According to HSE06 ΔSCF on r2SCAN geometries, the nearest metal to an H on metal at an O vacancy holding one H (charge -1; with two electrons trapped on metals) in amorphous oxide with a metal composition of In:Ga:Zn = 4:2:3 (remark: not checked against measurements; a learned potential made the glass; most sites may ionize in a larger cell; most sites are probably less stable than at charge +1) has a scatter (1σ) of the core-level Zn 2p binding-energy shift (over 8 sites where that is Zn) of 0.21 eV. At the HSE06 ΔSCF on r2SCAN geometries level, the metal atom (of those within 4 Å) whose 1s level changes most at an O vacancy (charge +2) in amorphous oxide with a metal composition of In:Ga:Zn = 1:2:1 (remark: not checked against measurements; a learned potential made the glass; some sites include a lasting rearrangement of the glass) shows a scatter (1σ) of the core-level Zn 2p binding-energy shift (over 12 sites where that is Zn) of 0.36 eV.